First-principles data

1. NbWMo2S8 in Pmm2, No. 25, ε_[010] = -2%, uniaxial: GFN1-xTB (tight binding) density of states N(E) averaged over approximately E_F ± 0.4 eV 0.321 states/eV per atom, elastic strain energy 2.120 meV per atom, tension-positive uniaxial stress -2.018 GPa